r²SCAN gives V₂Mn₃Ge₃ (space group P6₃/mcm) a frequency increase Δω of the highest Raman mode on a linear contraction of 1% of 16.0 cm⁻¹.

r2SCAN+rVV10 gives Co2AlGe2 (space group P3m1) a frequency increase Δω of the highest Raman mode on a linear contraction of 1% of 20.9 cm⁻¹.

r²SCAN predicts that Al₅Ge₃ (space group Pmma) has a frequency increase Δω of the highest Raman mode on a linear contraction of 1% of 16.1 cm⁻¹.

r²SCAN gives TiRu₄Si₃ (space group I4₁/amd) a frequency increase Δω of the highest Raman mode on a linear contraction of 1% of 19.6 cm⁻¹.

r²SCAN predicts that Co₅Si₂B (space group I4/mcm) has a frequency increase Δω of the highest Raman mode on a linear contraction of 1% of 21.6 cm⁻¹.